Ag$_{4}$Cu$_{2}$AsPSe$_{8}$ [C2] by B1WC → calculated electronic band gap 0.75 eV
CsKNa$_{2}$Se$_{2}$ [P4mm] by HSE → calculated electronic band gap 2.83 eV
TaW$_{4}$Mo$_{4}$ (100) [I4/mmm], 18.9 Å film by HSE12s → calculated electronic band gap 0.00 eV
Cd5OS4 [I-4m2], (100) surface, 6.1 Å film by HISS (remark: doubtful: the cells may differ in a second way, such as a distortion that only some of them made, so their differences needn't come from the stated change) → calculated electronic band gap 2.44 eV